At the r2SCAN molecular dynamics level, one impact of a neutral 25 eV Ar atom on Si(100)-(2×1) dimer rows capped with one Cl per dimer atom, 6.8 Cl per nm² swapped for F (incident along the normal, on a line that passes 1.31 Å from Si 2.5 Å below the top and 0.63 Å from Si 3.8 Å below the top, slab at 0 K) (remark: one trajectory, not a mean) shows an Ar projectile depth at deepest penetration (from the topmost host atom, positive downward) of 3.94 Å, a minimum over time of the distance from the projectile to the nearest F atom of 2.18 Å, a minimum over time of the distance from the projectile to the nearest Si atom of 1.79 Å, a peak recoil kinetic energy of any single Si atom in the slab of 3.66 eV and a peak recoil kinetic energy of any single F atom in the slab of 0.49 eV.